At the r2SCAN level, Al self-diffusion along the Σ11 (113)[1-10] symmetric tilt grain boundary in fcc Al (remark: this method missed its lab check) shows an activation energy for diffusion along [1-10] (including any defect formation energy) of 0.91 eV and an activation energy for diffusion along [33-2] (including any defect formation energy) of 1.38 eV.

At the PBEsol level, intergranular diffusion of Au along the Σ9 (221)[1-10] symmetric tilt boundary in fcc Cu (remark: the same calculation in r2SCAN missed its lab check; may depend on the cell's width) shows an activation energy for diffusion along [1-10] (including any defect formation energy) of 1.02 eV, a minimum activation energy over directions, referenced to bulk diffusion of -0.91 eV and a Qgb,min − Q_bulk + E_seg of -1.13 eV.

At the RPBE level, Rh self-diffusion along the Σ3 (111)[1-10] symmetric tilt grain boundary in fcc Rh (remark: the same calculation in r2SCAN missed its lab check) shows an activation energy for diffusion along [1-10] (including any defect formation energy) of 3.04 eV, an activation energy for diffusion along [11-2] (including any defect formation energy) of 3.04 eV and a minimum activation energy over directions, referenced to bulk diffusion of -0.40 eV.

According to r2SCAN, Mo self-diffusion along the coincidence interface of Mo(110) with Ta-terminated WC-type TaN(0001) (15:14 heterointerface supercell, azimuthal angle 0.4°, misfit strain of 1.4% and -0.7% accommodated in TaN) (remark: this method missed its lab check; an idealized interface) has an activation energy for diffusion along [-111] (including any defect formation energy) of 4.25 eV and an activation energy for diffusion along [1-12] (including any defect formation energy) of 4.01 eV.

According to RPBE, H diffusion along the coincidence interface of Ru(0001) with Ti-terminated TiN(111) (16:13 heterointerface supercell, azimuthal angle 13.9°, misfit strain of 0.3% and 0.3% accommodated in TiN) (remark: the same calculation in r2SCAN missed its lab check; an idealized interface) has an activation energy for diffusion along [2-1-10] (including any defect formation energy) of 0.61 eV, an activation energy for diffusion along [01-10] (including any defect formation energy) of 0.61 eV, a minimum activation energy over directions, referenced to bulk diffusion of 0.12 eV and a Qgb,min − Q_bulk + E_seg of -0.35 eV.

According to PBEsol, C migration along the Ti-terminated Rh(111)/TiN(111) coincidence interface (16:13 heterointerface supercell, azimuthal angle 13.9°, misfit strain of -0.4% and -0.4% accommodated in TiN) (remark: the same calculation in r2SCAN missed its lab check; an idealized interface; metastable, as the host can rebuild around the defect) has an activation energy for diffusion along [-101] (including any defect formation energy) of 2.35 eV, an activation energy for diffusion along [1-21] (including any defect formation energy) of 2.35 eV, a minimum activation energy over directions, referenced to bulk diffusion of 0.53 eV and a Qgb,min − Q_bulk + E_seg of -0.25 eV.

According to r2SCAN, lattice diffusion of Se in fcc Ag (remark: this method missed its lab check) has a total activation energy for diffusion of 1.21 eV.

At the RPBE level, Ru self-diffusion along the (10-12)[1-210] symmetric tilt grain boundary in hcp Ru (remark: the same calculation in r2SCAN missed its lab check) shows an activation energy for diffusion along [1-210] (including any defect formation energy) of 3.40 eV and an activation energy for diffusion along [10-1-1] (including any defect formation energy) of 3.86 eV.

According to r2SCAN, Al diffusion along the coincidence interface of Cu(111) with C-terminated 3C-SiC(-1-1-1) (13:9 heterointerface supercell, azimuthal angle 13.9°, misfit strain of -1.4% and -1.4% accommodated in SiC) (remark: this method missed its lab check; an idealized interface) has an activation energy for diffusion along [-101] (including any defect formation energy) of 1.01 eV, an activation energy for diffusion along [1-21] (including any defect formation energy) of 1.01 eV, a minimum activation energy over directions, referenced to bulk diffusion of -0.87 eV and a Qgb,min − Q_bulk + E_seg of -1.15 eV.

At the PBEsol level, Ru self-diffusion along the coincidence interface of Ru(0001) with β-Si3N4(0001) (25:3 heterointerface supercell, azimuthal angle 30°, misfit strain of 2.6% and 2.6% accommodated in Si3N4) (remark: the same calculation in r2SCAN missed its lab check; an idealized interface) shows an activation energy for diffusion along [2-1-10] (including any defect formation energy) of 3.35 eV, an activation energy for diffusion along [01-10] (including any defect formation energy) of 3.35 eV and a minimum activation energy over directions, referenced to bulk diffusion of -2.22 eV.

At the PBEsol level, Au self-diffusion along the Σ11 (113)[1-10] symmetric tilt grain boundary in fcc Au (remark: the same calculation in r2SCAN missed its lab check) shows an activation energy for diffusion along [1-10] (including any defect formation energy) of 0.80 eV and an activation energy for diffusion along [33-2] (including any defect formation energy) of 1.18 eV.

According to PBEsol, Mo self-diffusion along the Σ13 (431)[-111] symmetric tilt grain boundary in bcc Mo (remark: the same calculation in r2SCAN missed its lab check) has an activation energy for diffusion along [-111] (including any defect formation energy) of 2.63 eV, an activation energy for diffusion along [2-57] (including any defect formation energy) of 2.63 eV and a minimum activation energy over directions, referenced to bulk diffusion of -1.59 eV.

According to RPBE, Rh self-diffusion along the coincidence interface of Rh(111) with N-terminated WC-type TaN(0001) (16:13 heterointerface supercell, azimuthal angle 13.9°, misfit strain of 1.5% and 1.5% accommodated in TaN) (remark: the same calculation in r2SCAN missed its lab check; an idealized interface) has an activation energy for diffusion along [-101] (including any defect formation energy) of 1.50 eV and an activation energy for diffusion along [1-21] (including any defect formation energy) of 1.50 eV.

At the RPBE level, Ir self-diffusion along the coherent interface of Ir(111) with Ru(0001) (near-coincidence match 1:1, rotated through 0°, Ru layer strained in plane by 0.5% and 0.5%) (remark: the same calculation in r2SCAN missed its lab check; an idealized interface) shows an activation energy for diffusion along [-101] (including any defect formation energy) of 4.02 eV and an activation energy for diffusion along [1-21] (including any defect formation energy) of 4.02 eV.

At the r2SCAN level, Cu self-diffusion along the coincidence interface of Cu(111) with N-terminated wurtzite AlN(000-1) (13:9 heterointerface supercell, azimuthal angle 13.9°, misfit strain of -2.2% and -2.2% accommodated in AlN) (remark: this method missed its lab check; an idealized interface) shows an activation energy for diffusion along [-101] (including any defect formation energy) of 0.53 eV, an activation energy for diffusion along [1-21] (including any defect formation energy) of 0.53 eV and a minimum activation energy over directions, referenced to bulk diffusion of -1.43 eV.

At the RPBE+D4 level, Rh self-diffusion along the coincidence interface of Rh(111) with two sheets of graphene (13 surface cells on 16 of graphene, rotated 13.9°, with graphene strained by -1.6% and -1.6%) (remark: the same calculation in r2SCAN missed its lab check; an idealized interface; its dispersion energy is unsure) shows an activation energy for diffusion along [-101] (including any defect formation energy) of 2.64 eV, an activation energy for diffusion along [1-21] (including any defect formation energy) of 2.64 eV and a minimum activation energy over directions, referenced to bulk diffusion of -2.04 eV.